First-principles data

Compound	Case	Theory	Remark	Result
BHN(CH₃)₂ adsorbed on the Mo(110) surface	-	rev-vdW-DF2	this method missed its lab check	reaction energy of formation from gaseous BH₃, NH₃, CH₄ and H₂ -1.57 eV
second transition state in the aqueous cleavage of the Si-C bond of Si(OH)F2-CH3 (a cluster model of a low-k organosilicate) by water	3 further explicit waters, in pure water, associative path; at this point: Si-C breaks and 2 H transfers	B3LYP-D4/C-PCM	-	Si–C_LG distance (LG: leaving group) 2.050 Å; absolute value of the imaginary frequency 1254 1/cm
product complex for the gas-phase protonolysis reaction Ir(CH₂CHCH₂)(CO)₃ + HCl → IrCl(CO)₃ + CH₃CHCH₂	in the singlet electronic state	r2SCAN-D4//ωB97X-D3(BJ)	not checked against measurements	enthalpy relative to the separated reactants at 298 K -93.7 kJ/mol
solid Ga2(NHtBu)2Cl4	molecular crystal, space group P21/c, Z = 2 in the primitive cell	rev-vdW-DF2	-	mean Ga–Cl bond distance 2.178 Å; mean Ga–N bond distance 1.998 Å; closest approach of chlorine and hydrogen atoms in different molecules 2.51 Å; shortest H···H contact between neighboring molecules 2.27 Å; closest approach of carbon and hydrogen atoms in different molecules 2.99 Å